Calculated properties

Task: estimate the ωB97X-D3(BJ) result for gaseous Mo(CO)4(NH3) (name: amminetetracarbonylmolybdenum).
Answer: zero-point energy 1.948 eV

Q: What does ωB97X-D3(BJ) give for gaseous ZnMeCl (name: chloro(methyl)zinc)?
A: The zero-point energy is 1.006 eV, the lowest harmonic vibrational frequency is 123 cm-1 and the highest harmonic frequency is 3153 cm-1.

Q: What does ωB97X-D3(BJ) give for gaseous Sn(SH)4 (name: tetrakis(sulfanyl)tin)?
A: The zero-point energy is 1.027 eV.

Task: estimate the ωB97X-D3(BJ) result for gaseous SbS2⁺ (singlet, rearranged, cation of: antimony disulfide).
Answer: zero-point energy 0.080 eV